Formula; Symmetry; Case; Theory; Calculated band gap Eg [eV]; measured
quartz (SiO2); No. 154; (0001) face, 5.5-Å-thick slab; r²SCAN; 4.2; bulk SiO2 (quartz, P3121): band gap 9.0 eV (approximate)
galena (PbS); No. 225; (110) face, 14.6-Å-thick slab; HSE; 0.5; bulk PbS (cubic, Fm-3m): band gap 0.41 eV (298 K)
In2SeS; R3m; -; optB88-vdW; 0.5; -
CaLaAlO4; No. 107; -; vdW-DF-C09; 2.9; -
Ca3SSe2; P-6m2; (11-20) surface, 8.2 Å film; revPBE+D3(BJ); 2.4; -
SrAl2Si2; P-3m1; (11-20) surface, 8.4 Å film; GGA-PBE; 0.5; -
ZrTaMo; No. 65; (010) face, 13.9-Å-thick slab; WC; 0.0; -
ordered GaSe0.5S0.5; No. 8; isolated sheet, layer count 1; PBE+D3(BJ); 2.2; -